DFT results

Q: What does harmonic transition-state theory on rev-vdW-DF2 give for conversion of surface-bound cyclo[CCCH₂CHCHCCH₂CH] to cyclo[CCCH₂CHCHCCHCH] by O adatoms, with OH* as co-product, on Rh(111) (remark: this method missed its lab check on barriers)?
A: The log10 of the forward rate constant in site⁻¹ s⁻¹ at 200 °C and unit coverages is 2.4, the log10 of the forward rate constant in site⁻¹ s⁻¹ at 300 °C and unit coverages is 4.3, the log10 of the forward rate constant in site⁻¹ s⁻¹ at 400 °C and unit coverages is 5.7 and the log10 of the backward rate constant in site⁻¹ s⁻¹ at 300 °C and unit coverages is 3.3.